Calculated properties

Task: estimate the PBEsol ΔSCF on r2SCAN geometries result for an added Al atom (bonded to 1 O at 1.87 Å, 1 C at 2.07 Å and 1 Al at 2.83 Å; in the electrode's outer plane) at Al on Ti's site (in the electrode's outer plane) in a stack of non-crystalline HfO2 confined between the (001) faces of two Ti3AlC electrodes (remark: atoms' shifts narrowly missed their lab check; one small model of the interface; the stack's own moments are left out; the frozen core made Al's shifts 12% off in test molecules).
Answer: Al 2p XPS chemical shift from the mean line of the electrode interior in the defect-free stack 1.42 eV, Al 2p initial-state shift with respect to the average binding energy in the electrode interior of the defect-free stack 1.30 eV and final-state contribution to the Al 2p core-level shift relative to the mean line inside the electrode without the defect 0.12 eV

Q: What does HSE06 ΔSCF on r2SCAN geometries give for Al replacing Ga paired with the Ga vacancy (AlGa–VGa) in monoclinic gallium oxide (charge -3, on the Ga site with 4 O at 1.84 to 1.87 Å, atom: Al with 6 O at 1.87 to 1.95 Å, part of the defect) (remark: such values missed their lab check, which had only other elements)?
A: The Al 2p core-level shift with respect to Al_Ga in the 0 charge state is -1.96 eV.

Task: estimate the r2SCAN ΔSCF result for Hg on Al's site in wurtzite AlN [P63mc] (charge -1, atom: Al with 4 N at 1.83 to 1.91 Å, 3.1 Å from the defect) (remark: such values missed their lab check, which had only other elements).
Answer: Al 2p core-level shift (CLS) referenced to the ideal bulk crystal -0.66 eV, initial-state contribution to the Al 2p core-level shift relative to the perfect crystal -0.64 eV and final-state contribution to the Al 2p core-level shift relative to the perfect crystal -0.02 eV

Task: estimate the PBEsol ΔSCF on HSE06 geometries result for an Al atom (bonded to 3 O at 1.72 to 1.77 Å and 1 N at 1.87 Å; bonded to the added N; 0.5 Å into the amorphous Al2O3 from the interface) at an O vacancy with added N (charge +1; 0.1 Å into the amorphous InGaZnO4 from the interface) in a stack of a-Al2O3 on a-InGaZnO4 (remark: atoms' shifts narrowly missed their lab check; one small model of the interface; includes a wider rearrangement of the stack; the frozen core made Al's shifts 12% off in test molecules).
Answer: ΔBE(Al 2p) vs. the interior mean of defect-free amorphous Al2O3 0.34 eV, initial-state term of the Al 2p XPS chemical shift, measured from the mean peak position within the amorphous Al2O3 layer of the model without the defect 0.54 eV and final-state shift ΔEFS(Al 2p) vs. the mean line inside a-Al2O3 without the defect -0.20 eV

Task: estimate the r2SCAN ΔSCF result for Al on a lattice site paired with Zn on a lattice site (AlSi–ZnSi) in Si (silicon) (charge -1, atom: Al with 3 Si at 2.41 Å and 1 Zn at 2.75 Å, part of the defect) (remark: such values missed their lab check, which had only other elements; one k-point can split like atoms by about 0.3 eV; less sure, as charge may have moved towards the hole).
Answer: Al 2p core-level shift with respect to Al_Si in the -1 charge state 0.87 eV and final-state contribution to the Al 2p core-level shift relative to Al on the Si site in charge state -1 -0.17 eV

Task: estimate the PBEsol ΔSCF on r2SCAN geometries result for Sn replacing Al (SnAl) in sapphire (alumina) (charge +1, atom: Al with 6 O at 1.83 to 2.04 Å, 2.8 Å from the defect) (remark: such values missed their lab check, which had only other elements).
Answer: Al 2p core-level shift (CLS) referenced to the ideal bulk crystal 0.59 eV

Task: estimate the HSE06 ΔSCF on r2SCAN geometries result for Al replacing Hf paired with the H interstitial (Al_Hf–H_i) in ordered Hf0.5Zr0.5O2 [Pc, monoclinic] (polar orthorhombic phase, Hf and Zr in alternate (001) planes, charge 0, atom: Al with 6 O at 1.87 to 2.03 Å, part of the defect) (remark: such values missed their lab check, which had only other elements).
Answer: Al 2p core-level shift with respect to Al_Hf in the -1 charge state -0.01 eV

Task: estimate the PBEsol ΔSCF on r2SCAN geometries result for Al replacing Si paired with C replacing Si (AlSi–CSi) in β-silicon nitride (charge -1, atom: Al with 4 N at 1.83 to 1.86 Å, part of the defect) (remark: such values missed their lab check, which had only other elements).
Answer: Al 2p core-level shift with respect to Al_Si in the -1 charge state 0.13 eV

Task: estimate the r2SCAN ΔSCF on HSE06 geometries result for an Al atom (bonded to 3 O at 1.73 to 1.88 Å; 1.6 Å from the defect's centre; 1.1 Å into the amorphous Al2O3 from the interface) at an O vacancy (charge 0; 1.2 Å into the amorphous Al2O3 from the interface) in a stack of amorphous Al2O3 on amorphous SiO2 (remark: atoms' shifts narrowly missed their lab check; one small model of the interface; the frozen core made Al's shifts 12% off in test molecules).
Answer: ΔBE(Al 2p) vs. the interior mean of defect-free amorphous Al2O3 -1.02 eV

Task: estimate the HSE06 ΔSCF result for an Al atom (bonded to 4 O at 1.77 to 1.89 Å; 1.3 Å from the defect's centre; 2.1 Å into the amorphous Al2O3 from the interface) at an O vacancy with added 2 H (charge +2; 1.4 Å into the amorphous Al2O3 from the interface) in a stack of a-Al2O3 on a-InGaZn4O7 (remark: atoms' shifts narrowly missed their lab check; one small model of the interface; includes a wider rearrangement of the stack; the frozen core made Al's shifts 12% off in test molecules).
Answer: Al 2p core-level shift relative to the same atom in the defect-free structure 1.16 eV

Task: estimate the HSE06 ΔSCF result for an Al atom (bonded to 3 O at 1.81 to 1.86 Å and 1 Hf at 2.99 Å; 1.6 Å from the defect's centre; 0.2 Å into the amorphous HfO2 from the interface) at an O vacancy (charge -1; spin moment 1 μB; 1.7 Å into the amorphous HfO2 from the interface) in a stack of a-HfO2 on a-Al2O3 (remark: atoms' shifts narrowly missed their lab check; one small model of the interface; the mean of any spin-split line; includes a wider rearrangement of the stack; the frozen core made Al's shifts 12% off in test molecules).
Answer: Al 2p core-level shift relative to the same atom in the defect-free structure -1.84 eV

Q: What does PBEsol ΔSCF on r2SCAN geometries give for the Al vacancy (VAl) in AlAs (aluminum arsenide) (charge -3, atom: Al with 4 As at 2.40 to 2.49 Å, 3.9 Å from the defect) (remark: such values missed their lab check, which had only other elements)?
A: The Al 2p core-level shift (CLS) referenced to the ideal bulk crystal is -1.00 eV.

Q: What does HSE06 ΔSCF give for an Al atom (bonded to 5 O at 1.81 to 1.93 Å; 3.4 Å into the amorphous Al2O3 from the interface) in a stack of Ga-terminated GaAs(001) capped with Al2O3 (remark: atoms' shifts narrowly missed their lab check; one small model of the interface; the frozen core made Al's shifts 12% off in test molecules)?
A: The aluminum 2p binding energy minus its average over the interior of the amorphous Al2O3 layer is 0.03 eV.

Q: What does r2SCAN ΔSCF give for Al on a lattice site paired with N on a lattice site (AlGe–NGe) in Ge (germanium) (at the measured lattice, charge 0, atom: Al with 1 N at 2.01 Å and 3 Ge at 2.51 to 2.52 Å, part of the defect) (remark: such values missed their lab check, which had only other elements; one k-point can split like atoms by about 0.3 eV)?
A: The Al 2p core-level shift with respect to Al_Ge in the -1 charge state is 1.20 eV, the initial-state Al 2p binding-energy shift with respect to the Al_Ge defect with charge -1 is 1.11 eV and the final-state contribution to the Al 2p core-level shift relative to Al on the Ge site in charge state -1 is 0.09 eV.

Q: What does PBEsol ΔSCF on r2SCAN geometries give for Al replacing Ga paired with the H interstitial (Al_Ga–H_i) in InGaZnO4 (IGZO) [P2/m, monoclinic] (Ga and Zn ordered in rows, charge +1, atom: Al with 5 O at 1.80 to 2.02 Å, part of the defect) (remark: such values missed their lab check, which had only other elements)?
A: The Al 2p core-level shift with respect to Al_Ga in the 0 charge state is 0.61 eV.

Q: What does r2SCAN ΔSCF give for Al replacing Ge paired with the O vacancy (AlGe–VO) in rutile germanium dioxide (charge +1, atom: Al with 5 O at 1.76 to 1.88 Å, part of the defect) (remark: such values missed their lab check, which had only other elements)?
A: The Al 2p core-level shift with respect to Al_Ge in the -1 charge state is 1.01 eV, the initial-state Al 2p binding-energy shift with respect to the Al_Ge defect with charge -1 is 1.01 eV and the final-state contribution to the Al 2p core-level shift relative to Al on the Ge site in charge state -1 is 0.00 eV.

Task: estimate the PBEsol ΔSCF on r2SCAN geometries result for Al replacing Zn paired with N replacing O (AlZn–NO) in ZnO (zinc oxide) (charge 0, atom: Al with 1 N at 1.81 Å and 3 O at 1.81 Å, part of the defect) (remark: such values missed their lab check, which had only other elements).
Answer: Al 2p core-level shift with respect to Al_Zn in the +1 charge state -1.06 eV

Task: estimate the PBEsol ΔSCF on HSE06+D3(BJ) geometries result for an Al atom (bonded to 4 O at 1.71 to 1.93 Å; 2.0 Å into the amorphous Al2O3 from the interface) in a stack of a-Al2O3 on SnO(001) (remark: atoms' shifts narrowly missed their lab check; one small model of the interface; the frozen core made Al's shifts 12% off in test molecules).
Answer: aluminum 2p binding energy minus its average over the interior of the amorphous Al2O3 layer -0.66 eV, Al 2p binding-energy shift in the initial-state approximation, referenced to the mean line inside the amorphous Al2O3 layer -0.50 eV and final-state screening component of the Al 2p XPS shift from the mean line in the bulk-like region of the amorphous Al2O3 -0.16 eV

Task: estimate the r2SCAN ΔSCF on HSE06 geometries result for an Al atom (bonded to 6 O at 1.84 to 2.25 Å; 3.1 Å into the amorphous Al2O3 from the interface) in a stack of cation-terminated In0.5Ga0.5As(001) capped with Al2O3 (remark: atoms' shifts narrowly missed their lab check; one small model of the interface; the alloy is an ordered stand-in; the frozen core made Al's shifts 12% off in test molecules).
Answer: aluminum 2p binding energy minus its average over the interior of the amorphous Al2O3 layer -0.02 eV

Q: What does r2SCAN ΔSCF on HSE06 geometries give for an Al atom (bonded to 5 O at 1.78 to 1.98 Å; 6.2 Å into the amorphous Al2O3 from the interface) in a stack of In-terminated InAs(001) capped with Al2O3 (remark: atoms' shifts narrowly missed their lab check; one small model of the interface; the frozen core made Al's shifts 12% off in test molecules)?
A: The aluminum 2p binding energy minus its average over the interior of the amorphous Al2O3 layer is -0.35 eV.

Task: estimate the HSE06 ΔSCF on r2SCAN geometries result for Al replacing Hf paired with the H interstitial (Al_Hf–H_i) in m-hafnium oxide (charge -2, atom: Al with 6 O at 1.84 to 2.23 Å, part of the defect) (remark: such values missed their lab check, which had only other elements).
Answer: Al 2p core-level shift with respect to Al_Hf in the -1 charge state -0.41 eV

Task: estimate the PBEsol ΔSCF on HSE06 geometries result for an Al atom (bonded to 5 O at 1.83 to 1.89 Å; 2.6 Å from the defect's centre; 4.9 Å into the amorphous Al2O3 from the interface) at interstitial H (charge +1; 4.1 Å into the amorphous Al2O3 from the interface) in a stack of a-Al2O3 on a-In3GaZn2O8 (remark: atoms' shifts narrowly missed their lab check; one small model of the interface; includes a wider rearrangement of the stack; the frozen core made Al's shifts 12% off in test molecules).
Answer: ΔBE(Al 2p) vs. the interior mean of defect-free amorphous Al2O3 0.56 eV, initial-state term of the Al 2p XPS chemical shift, measured from the mean peak position within the amorphous Al2O3 layer of the model without the defect 0.55 eV and final-state shift ΔEFS(Al 2p) vs. the mean line inside a-Al2O3 without the defect 0.01 eV

Task: estimate the PBEsol ΔSCF on r2SCAN geometries result for an aluminum–oxygen divacancy (VAl–VO) in rhombohedral perovskite lanthanum aluminate (charge -1, atom: Al with 5 O at 1.77 to 1.87 Å, 2.1 Å from the defect) (remark: such values missed their lab check, which had only other elements).
Answer: Al 2p core-level shift (CLS) referenced to the ideal bulk crystal 0.12 eV

Task: estimate the r2SCAN ΔSCF on HSE06 geometries result for an Al atom (bonded to 3 O at 1.75 to 1.85 Å and 1 N at 1.88 Å; 3.6 Å from the defect's centre; 0.8 Å into the amorphous Al2O3 from the interface at the N face (000-1) of Al0.25Ga0.75N) at an O vacancy (charge 0; 2.9 Å into the amorphous Al2O3 from the interface at the N face (000-1) of Al0.25Ga0.75N) in a stack of Al2O3 on (0001) Al0.25Ga0.75N (remark: atoms' shifts narrowly missed their lab check; one small model of the interface; the glass has partly ordered; the frozen core made Al's shifts 12% off in test molecules).
Answer: Al 2p core-level shift relative to the same atom in the defect-free structure 0.10 eV

Task: estimate the LAK ΔSCF on r2SCAN geometries result for an Al atom (bonded to 5 O at 1.80 to 2.06 Å and 1 N at 1.99 Å; 2.1 Å into the amorphous Al2O3 from the electrode's outer plane) in a stack of TaN(001)/amorphous Al2O3/TaN(001) with an excess of 4.8 O atoms nm⁻² (remark: atoms' shifts narrowly missed their lab check; one small model of the interface; the stack has a lower, rebuilt form; the shift's zero is unsure by a few tenths of an eV; the frozen core made Al's shifts 12% off in test molecules).
Answer: Al 2p core-electron binding energy shift (ΔCEBE), zeroed at the mean for amorphous Al2O3 lying 3 to 5.5 Å from the metal -0.33 eV

Q: What does r2SCAN ΔSCF on HSE06 geometries give for an Al atom (bonded to 6 O at 1.82 to 2.28 Å; 3.7 Å into the amorphous Al2O3 from the interface) in a stack of Al2O3 on Si(001) (remark: atoms' shifts narrowly missed their lab check; one small model of the interface; the frozen core made Al's shifts 12% off in test molecules)?
A: The aluminum 2p binding energy minus its average over the interior of the amorphous Al2O3 layer is 0.14 eV.

Task: estimate the PBEsol ΔSCF on HSE06 geometries result for an Al atom (bonded to 4 O at 1.75 to 1.79 Å; 3.4 Å into the amorphous Al2O3 from the interface) in a stack of layer of (100)-oriented o-Hf0.5Zr0.5O2 with an amorphous Al2O3 underlayer (remark: atoms' shifts narrowly missed their lab check; one small model of the interface; the alloy is an ordered stand-in; the frozen core made Al's shifts 12% off in test molecules).
Answer: aluminum 2p binding energy minus its average over the interior of the amorphous Al2O3 layer 0.27 eV, Al 2p binding-energy shift in the initial-state approximation, referenced to the mean line inside the amorphous Al2O3 layer 0.27 eV and final-state screening component of the Al 2p XPS shift from the mean line in the bulk-like region of the amorphous Al2O3 0.00 eV

Q: What does r2SCAN ΔSCF on HSE06 geometries give for an Al atom (bonded to 5 O at 1.77 to 2.10 Å; 2.0 Å into the amorphous Al2O3 from the interface) in a stack of Al2O3 on (001)-oriented Ge (remark: atoms' shifts narrowly missed their lab check; one small model of the interface; the frozen core made Al's shifts 12% off in test molecules)?
A: The aluminum 2p binding energy minus its average over the interior of the amorphous Al2O3 layer is -0.02 eV.

Task: estimate the r2SCAN ΔSCF on HSE06 geometries result for an Al atom (bonded to 3 O at 1.82 to 1.98 Å and 1 Al at 2.77 Å; 1.4 Å from the defect's centre; 2.9 Å into the amorphous Al2O3 from the interface) at an O vacancy (charge 0; 3.1 Å into the amorphous Al2O3 from the interface) in a stack of a-ZrO2 on a-Al2O3 (remark: atoms' shifts narrowly missed their lab check; one small model of the interface; includes a wider rearrangement of the stack; the frozen core made Al's shifts 12% off in test molecules).
Answer: Al 2p core-level shift relative to the same atom in the defect-free structure -0.92 eV

Task: estimate the r2SCAN ΔSCF result for an Al atom (bonded to 4 O at 1.74 to 1.79 Å; 2.9 Å into the amorphous Al2O3 from the electrode's outer plane) in a stack of amorphous Al2O3 between Pt(111) electrodes (remark: atoms' shifts narrowly missed their lab check; one small model of the interface; the shift's zero is unsure by a few tenths of an eV; the frozen core made Al's shifts 12% off in test molecules).
Answer: Al 2p core-electron binding energy shift (ΔCEBE), zeroed at the mean for amorphous Al2O3 lying 3 to 5.5 Å from the metal -0.36 eV

Task: estimate the HSE06 ΔSCF result for an Al atom (bonded to 4 As at 2.48 Å; 0.7 Å into the In0.5Al0.5As from the interface) in a stack of fully strained In0.5Al0.5As epilayer on In0.5Ga0.5As(001) (remark: atoms' shifts narrowly missed their lab check; one small model of the interface; the alloy is an ordered stand-in; the frozen core made Al's shifts 12% off in test molecules).
Answer: Al 2p CLS vs. mean BE inside In0.5Al0.5As -0.03 eV

Q: What does PBEsol ΔSCF on r2SCAN geometries give for an Al atom (bonded to 5 O at 1.94 to 2.08 Å and 1 N at 2.04 Å; 2.3 Å into the amorphous Al2O3 from the electrode's outer plane) in a stack of amorphous Al2O3 between TiN(001) electrodes (remark: atoms' shifts narrowly missed their lab check; one small model of the interface; the stack has a lower, rebuilt form; the shift's zero is unsure by a few tenths of an eV; the frozen core made Al's shifts 12% off in test molecules)?
A: The Al 2p core-electron binding energy shift (ΔCEBE), zeroed at the mean for amorphous Al2O3 lying 3 to 5.5 Å from the metal is 0.03 eV, the initial-state component of the Al 2p BE shift (vs. mean BE 3–5.5 Å from the metal in a-Al2O3) is 0.59 eV and the ΔBE(Al 2p) from final-state screening (vs. a-Al2O3 average at 3–5.5 Å from the metal) is -0.56 eV.